DFT results

| Compound | Space group | Case | Method | Remark | Result |
|---|---|---|---|---|---|
| monoclinic C₅GeSi₆ | Cm | -3% biaxial strain in the (010) plane | PBEsol | - | a 16.46 Å; b-axis length 3.206 Å; lattice parameter c 5.130 Å; mass density 3.696 g/cc; nearest-neighbor distance averaged over all atoms 1.898 Å; min. Si–1NN distance 1.825 Å |
| ScGeSe2I | I-4m2 | -0.8% biaxial strain in the (001) plane | LDA | - | volume per atom 28.5 Å3/atom |
| trigonal HfNTa | P31m | - | PET-OMAD-S (machine-learned potential) | - | incompressibility 219 GPa |
| InGa5P6 | Cm | -1.5% biaxial strain in the (001) plane | GFN1-xTB (tight binding) | - | E(ε) − E(0) 3.726 meV/atom; average in-plane normal stress (+ tensile, − compressive) -1.763 GPa |
| trigonal BrCl₃Mg₂ | P3m1 | - | PET-OMat-S+D3(BJ) (machine-learned potential) | without LO-TO splitting | highest-frequency Γ mode without LO–TO splitting 380 cm-1 |
| HfZr2GeO8 | P-4m2 | - | GLLB-SC | doubtful | hole conductivity effective mass (directional harmonic mean) 1.650 m_e |
| rhombohedral CdPbSeTe | R3m | -0.8% uniaxial strain along [0001] | r2SCAN | without LO-TO splitting | highest-frequency Γ mode without LO–TO splitting 134 cm-1 |
| monoclinic AsCoP₃ | C2/c | - | PBE | - | formation energy -0.22 eV atom⁻¹ |